compound, space group, theory, remark, In–neighbour distance averaged over the 10 closest atoms [angstrom]
monoclinic Sr₂MgIn₃, "Cm, monoclinic", r²SCAN, -, 3.372
orthorhombic Mn₂AlIn₃, "Fmmm, orthorhombic", r²SCAN, -, 3.009
triclinic Sr₄Au₄InAg₃, "P1, triclinic", GGA-PBEsol, -, 3.185
orthorhombic MnAlIn, "Imma, orthorhombic", r²SCAN, not the ground state, 2.935